Computed values

At the HSE06 level, a Pb-on-Mo substitution (PbMo) in 2H-molybdenum(IV) telluride shows a r_min(Pb–Te), charge state q = +1 of 2.93 Å, a distance of the Pb atom from the lattice site, charge +1 of 0.11 Å, a r_min(Pb–Te), charge state q = 0 of 2.91 Å, a distance of the Pb atom from the lattice site, charge 0 of 0.13 Å, a r_min(Pb–Te), charge state q = -1 of 2.91 Å and a distance of the Pb atom from the lattice site, charge -1 of 0.17 Å.